compound	symmetry	system	functional	volume [Å³ per atom]
Ni₂AlAs	Pmn2₁, orthorhombic	+1.6% biaxial strain parallel to (001)	DFT (LDA)	12.7